First-principles data

formula; symmetry; theory; result
MnSrP2O7; P2_1/c; r2SCAN+U; "elastic constant (C44) 30.5 GPa; elastic constant (C55) 41.7 GPa; elastic constant (C66) 42.2 GPa; elastic constant (C15) 8.7 GPa; elastic constant (C25) 10.1 GPa; elastic constant (C35) 3.5 GPa"
RuCaSrO4; I4mm; DFT-r2SCAN; "elastic constant (C11) 325 GPa; elastic constant (C12) 56.8 GPa; elastic constant (C13) 85.6 GPa; elastic constant (C33) 265 GPa; elastic constant (C44) 57.3 GPa; elastic constant (C66) 50.2 GPa"
TaVO5; Pnma; DFT-r2SCAN; "elastic constant (C11) 197 GPa; elastic constant (C12) 85.6 GPa; elastic constant (C13) 94.9 GPa; elastic constant (C22) 202 GPa; elastic constant (C23) 96.7 GPa; elastic constant (C33) 164 GPa"
SrVB2O6; P-1; r2SCAN+U; "elastic constant (C11) 284 GPa; elastic constant (C12) 72.5 GPa; elastic constant (C13) 86.7 GPa; elastic constant (C22) 283 GPa; elastic constant (C23) 81.4 GPa; elastic constant (C33) 118 GPa"
ICl3; P-1; r2SCAN+rVV10; "elastic constant (C44) 8.7 GPa; elastic constant (C55) 9.7 GPa; elastic constant (C66) 10.5 GPa; elastic constant (C14) 1.0 GPa; elastic constant (C15) 5.0 GPa; elastic constant (C16) 3.4 GPa"
Mn8Ba8O23; Amm2; r2SCAN+U; "elastic constant (C11) 239 GPa; elastic constant (C12) 32.1 GPa; elastic constant (C13) 44.0 GPa; elastic constant (C22) 193 GPa; elastic constant (C23) 62.8 GPa; elastic constant (C33) 185 GPa"
MnPrGeO5; P-1; r2SCAN+U; "elastic constant (C45) 7.6 GPa; elastic constant (C46) -1.2 GPa; elastic constant (C56) -2.5 GPa"
Li2CoW2O8; P-1; r2SCAN+U; "elastic constant (C24) 8.7 GPa; elastic constant (C25) 11.3 GPa; elastic constant (C26) 4.8 GPa; elastic constant (C34) 5.4 GPa; elastic constant (C35) 8.0 GPa; elastic constant (C36) 7.2 GPa"